Simulation summary

r2SCAN+U predicts that a (1 0 1)-oriented surface of VGaMgO4 [No. 74] (terminated by half a layer of O, with Ga beneath, from the bulk band edges) has an EA of 4.52 eV.

HSE06 hybrid DFT gives F on the Se site (FSe) in γ-gallium(II) selenide (on the 3a site, fractional coordinates 0, 0, 0.29) a (+/0) CTL above the VBM of 0.87 eV, a (+/0) CTL below the CBM of 0.96 eV, a (0/-) CTL above the VBM of 0.90 eV and a (0/-) CTL below the CBM of 0.93 eV.

r2SCAN meta-GGA predicts that a (1 0 1)-oriented surface of AlCo2ZrSc [No. 44] (terminated by half a layer of Al, with Sc beneath) has a WF of 3.49 eV.

r2SCAN+U predicts that a (0 1 0)-oriented surface of clinopyroxene manganese metagermanate (terminated by 2 O, with Mn beneath) has an isotropic part of the surface stress tensor (positive for tension) of 1.4 N/m.

r2SCAN meta-GGA gives the B-F pair (BSi–FO) in hafnium orthosilicate (HfSiO4) [No. 141] a (+/0) CTL above the VBM of -0.14 eV and a (0/2-) CTL above the VBM of 5.64 eV.

r2SCAN with HSE06 band edges gives a vacancy on the Sb sublattice (VSb) in double perovskite ScCa2SbO6 (defect formation energy minimized over growth conditions) (remark: further charges may be stable) a formation energy at the VBM for charge state +3 of 2.29 eV, a formation energy at the VBM for charge state +2 of 4.30 eV, a formation energy at the VBM for charge state +1 of 6.31 eV, a formation energy at the VBM for charge state 0 of 8.23 eV, a formation energy at the VBM for charge state -1 of 9.92 eV and a formation energy at the VBM for charge state -2 of 12.52 eV.

r2SCAN on a learned potential's paths gives migration of the Cu interstitial in antiperovskite manganese copper nitride [No. 221] (path: the easiest that leads in all three directions) an energy barrier for 3D migration of 1.02 eV.

r2SCAN meta-GGA predicts that a (1 1 4)-oriented surface of AlCo4Mn3 [No. 139] (AlCo4Mn3-terminated, with AlCo4Mn3 beneath) has an outward shift δz of outer Co atoms with respect to mid-slab of 0.07 Å, an outward shift δz of outer Mn atoms with respect to mid-slab of -0.04 Å and an outward shift δz of outer Al atoms with respect to mid-slab of -0.08 Å.